With r2SCAN+rVV10, we obtain for SrPt2GaAl [I-4m2] a theoretical bandgap energy of 0.00 eV.
Calculations on C6H6IP [P2_1/m] with HSE03 yield a theoretical bandgap energy of 3.40 eV.
Calculations on TiNi5Cu2 [I4/mmm] with HSE yield a theoretical bandgap energy of 0.00 eV.
Calculations on Ga7NP3As3 [R3m] with HSE yield a theoretical bandgap energy of 0.00 eV.
With HSE, we obtain for lead(IV) sulfide [P2_1/c] a theoretical bandgap energy of 1.62 eV.
Calculations on SnZnSSe [P3m1] with evGW0@r2SCAN yield a theoretical bandgap energy of 1.64 eV.
With r²SCAN, we obtain for 3R-tungsten disulfide [R3m] a theoretical bandgap energy of 1.28 eV. As measured, it has an optical gap of 2.07 eV (3R).
Calculations on Tl2HfBr5I [I4mm] with M11 yield a theoretical bandgap energy of 8.50 eV.
Calculations on Ga2AlP3 [Cm] (at 2 GPa) with HSE06@PBE yield a theoretical bandgap energy of 2.20 eV.
Calculations on Nb3Pd4Si4 [Immm] (lattice fixed to that of Zr3Pd4Si4) with OFR2 yield a theoretical bandgap energy of 0.00 eV.
With r²SCAN, we obtain for RhAgP2O8 [C2/m] a theoretical bandgap energy of 0.00 eV.
With DFT-LDA, we obtain for Ca2TiBiO6 [R3] (lattice fixed to that of Ca2SnBiO6) a theoretical bandgap energy of 0.00 eV.